Simulation summary

Crystal  Functional  Result
ZrN/2.3 nm HfO2/0.7 nm SiO2 (cap plane: 2 Al, O-plane vacancies: 3, contact-plane vacancies: 4, 2nd plane: 4 O)  Ours   (LDA)  threshold voltage -0.503 V; log10 of the gate leakage -2.25 A/cm²; effective work function 3.71 eV; work of separation 6.28 J/m²
HfN/HfO2 (2.5 nm)/SiO2 (0.5 nm) with 3 C in the oxygen plane and 2 W in the contact plane  VASP (PBE)  threshold voltage 0.369 V; log10 of the gate leakage -6.29 A/cm²; channel charge 5.13 10¹²/cm²; effective work function 4.57 eV
TiN electrode on a dielectric bilayer of 2.1 nm HfO2 and 0.5 nm SiO2 with 1 yttrium, 3 nitrogen and 4 hafnium atoms in the capping, oxygen and contact planes respectively  VASP (PBE)  threshold voltage -0.0778 V; log10 of the gate leakage -2.40 A/cm²; channel charge 14.2 10¹²/cm²; effective work function 4.12 eV
MoC/HfO2 (1.8 nm)/SiO2 (0.7 nm) with 1 Al in the cap plane and 2 Ir in the contact plane  Ours   (LDA)  threshold voltage 0.404 V; log10 of the gate leakage -4.40 A/cm²; channel charge 4.32 10¹²/cm²; effective work function 4.61 eV; work of separation 3.63 J/m²
TaC on 1.8 nm HfO2 and 0.7 nm SiO2, oxygen plane with 3 N  VASP (PBE)  threshold voltage 0.114 V; log10 of the gate leakage -3.08 A/cm²; effective work function 4.32 eV
gate stack of WC, 1.4 nm of HfO2 and 0.7 nm of interfacial SiO2 with 1 scandium atom(s) incorporated in the cap plane and 3 nitrogen atom(s) in the oxygen plane  VASP (PBE)  threshold voltage 0.331 V; log10 of the gate leakage -2.20 A/cm²; effective work function 4.53 eV
TiC/HfO2 (1.8 nm)/SiO2 (0.74 nm) with 1 Sc in the cap plane and 4 Pt in the contact plane  Ours   (LDA)  threshold voltage 1.31 V; channel charge 3.97e-11 10¹²/cm²; effective work function 5.52 eV; work of separation 1.53 J/m²